## Nb5Cu (001) surface [Cmmm]
r²SCAN results
specific surface energy: 1.96 J/m²

## Co2PdTa4Se12 (40-1) surface [C2/m], no spin
r²SCAN+rVV10 results
specific surface energy: 0.28 J/m²